formula  space group  case  functional  result
inverse spinel copper(II) ferrite  Imma  -  r2SCAN  reaction Gibbs energy ΔG of the OH-to-O step 2.06 eV; ΔG(*OH) 0.31 eV; abs(ΔG_O* − ΔG_OH* − 1.6 eV) 0.46 eV
ScCu4Ga  F-43m  -  LDA  crystallographic density Dx 7.92 g/cc; DOS at the Fermi level 0.06 per eV per atom
ScCoSi2  Cmcm  -  r2SCAN  average volume per atom 14.8 Å3/atom
VMoAs22Te12Se24  P1  -  r²SCAN+rVV10  E_form -0.14 eV per atom
Fe6Ga2N  Fm-3m  -  r2SCAN  E_form -0.07 eV per atom
DyRh2B2  I4/mmm  (001) surface, another cut  r2SCAN  surface energy σ 1.84 J/m^2
LiAl3ON3H  C2/m  -  r2SCAN  crystallographic density Dx 2.73 g/cc; decomposition energy (negative if stable) 38 meV per atom; E_coh 5.20 eV per atom
Ti2GeTe2  P-3c1  -  HSE06  calculated VBM–CBM gap 0.00 eV
Hf2Al(21-30)  P63/mmc  -  r2SCAN  surface energy σ 2.06 J/m^2
Ba2BeAlO3N  C2/m  -  r²SCAN+rVV10  crystallographic density Dx 5.39 g/cc; decomposition energy (negative if stable) 41 meV per atom; E_coh 5.76 eV per atom
ZrTa2SnC2  P-6m2  -  r2SCAN  E_form -0.67 eV per atom
GeSi7  P21  -  the study of doping limits (r²SCAN+rVV10, against HSE06's band edges)  p-type doping limit above the VBM -0.74 eV; depth of the n-type pinning level below the bottom of the conduction band -0.82 eV